According to PBEsol, a Ge atom occupying a C lattice site (site 1 of 8) in NbSi3C4 (Pm, no. 6) (substituted fraction x = 1/16) has an energy of substitution of 2.89 eV.

According to r2SCAN+rVV10, Zn substituting for Fe in L12 Ni3Fe (Pm-3m) (1 in 8) has an energy of substitution of -0.13 eV.

At the PET-MAD-S 1.6 (machine-learned potential) level, an In atom occupying a Ga lattice site (site 4 of 5) in Ga5Al3N5P3 (P3m1, no. 156) (substituted fraction x = 1/15) shows an energy of substitution of 1.67 eV.

At the PBEsol level, Pb substituting for Sb (next to 3 Cd and 1 Sb) in Cd3Tl2Sb3 (P-1) (1 in 12) shows an energy of substitution of 0.64 eV.

According to PBEsol, a Cu atom occupying a Zn lattice site in ZnV2O4 (I41/amd, no. 141) (substituted fraction x = 1/4) (remark: not the ground state; doubtful: the cell isn't fully relaxed) has an energy of substitution of 1.02 eV.

At the HSE06 level, N substituting for O (next to 3 Lu) in Y2LuScO6 (P-6m2) (1 in 18) (remark: doubtful: it includes the strain energy of another functional's geometry) shows an energy of substitution of 5.54 eV.

At the SG4 level, a Pd atom occupying an Au lattice site in Ti6PtAu (Pm-3, no. 200) (substituted fraction x = 1/4) (remark: doubtful: it includes the strain energy of another functional's geometry) shows an energy of substitution of 0.14 eV.

According to HSE06, Nb substituting for W in WPt3 (P63/mmc) (1 in 6) (remark: doubtful: it includes the strain energy of another functional's geometry) has an energy of substitution of -2.24 eV.